With DFT-HSE06, we obtain for the titanium zinc cobalt nitride Ti₄ZnCoN₂ (Amm2) ((010) plane strained biaxially by -1.2%) a density of states within about 0.2 eV of the Fermi level of 0.410 states/eV per atom, an energy relative to the unstrained cell of 4.834 meV/atom and a mean in-plane stress, positive in tension of -5.634 GPa. Calculations on SnCd₄Se₂Te₃ (R3m) with DFT-PBEsol yield a density of states within about 0.2 eV of the Fermi level of 0.144 states/eV per atom, a shear modulus (Hill average) of 25.66 GPa, a Young's modulus (Hill average) of 67.33 GPa, a Poisson's ratio (Hill average) of 0.312, a longitudinal speed of sound in a polycrystal of 3.619 km/s and a transverse speed of sound in a polycrystal of 1.892 km/s. With HSEsol+SOC, we obtain for the magnesium thallium nitride Mg₆Tl₂N (Fm3̄m) a density of states within about 0.2 eV of the Fermi level of 0.377 states/eV per atom. Calculations on the Ba-Ca-Zn compound BaCaZn (P4/mmm) with OFR2 yield a density of states within about 0.2 eV of the Fermi level of 0.881 states/eV per atom. Calculations on the Pd-In compound Pd₃In (Pmmn) with r²SCAN+rVV10 yield a density of states within about 0.2 eV of the Fermi level of 0.348 states/eV per atom. With LAK, we obtain for the tungsten cadmium indium fluoride WCdInF₆ (P312) (remark: doubtful: a missing or small moment may come from starting with too little spin, or none) a density of states within about 0.2 eV of the Fermi level of 1.183 states/eV per atom. Calculations on Ga3AsSb2 (P3m1) with r²SCAN+SOC yield a density of states within about 0.2 eV of the Fermi level of 0.019 states/eV per atom. Calculations on C40 TaSi₂ (P6₄22) with MS-PBEl yield a density of states within about 0.2 eV of the Fermi level of 0.354 states/eV per atom.